Task: estimate the r²SCAN+rVV10 result for a Ru interstitial defect in antimonselite (antimony selenide).
Answer: distance from the Ru atom to its nearest neighbour, Sb (charge +3) 2.49 Å, distance from the Ru atom to its nearest neighbour, Sb (charge +2) 2.47 Å and distance from the Ru atom to its nearest neighbour, Se (charge -2) 2.53 Å